Calculations on CdS(0001) with a Cd overlayer with r2SCAN with HSE06 band edges (remark: this method failed a lab check: a barrier's change between two contacts on one III–V crystal; this method failed a lab check: a barrier's change between two nitrides or other such compounds on Si or Ge) yield an n-type barrier height of 0.341 eV and a p-type barrier height of 1.82 eV.
With r2SCAN+rVV10, we obtain for tetragonal Sc₆Ni₃Bi₄ [P-4m2] a mass per unit volume of 7.83 g/cm3, an E_compound − E_competing phases of 100 meV per atom, a cohesive energy of 4.48 eV/atom and an electronic density of states at the Fermi level N(EF) of 0.35 per eV per atom.
With r2SCAN+rVV10, we obtain for two-layer Ca₃Cu₂O₄Br₂ a reversible work of separation per unit interface area of 0.292 J/m^2, a shear stiffness of 24.4 GPa/nm and a vdW gap between facing atomic planes of 2.72 Å.
Calculations on HfN(100) [Fm-3m] covered by Cu(100) [Fm-3m] with r2SCAN+rVV10 yield a work of separation (WoS) of 2.44 J/m^2, a shortest distance across the interface of 2.32 Å and a work function difference (film minus the substrate) of 2.48 eV.